Simulation summary

At the r²SCAN level, the palladium copper arsenide Pd5CuAs in P4/mmm shows a unit-cell edge length a of 3.952 Å and a cell parameter along the c axis of 6.810 Å.